Computed values

- a free-standing (001) film of 6 cation layers cut from polar orthorhombic (Pca21) HfO2, polar axis c, with 1 H2O taken up on each face per 26 Å² cell, faces named by its polarization as cut: PBEsol on r2SCAN+rVV10 geometries (remark: not checked against measurements; the film left that phase as it relaxed, and what it became depends on the search; sensitive to the arrangement of H) vacuum level on the side the polarization points toward minus that on the opposite side 0.00 eV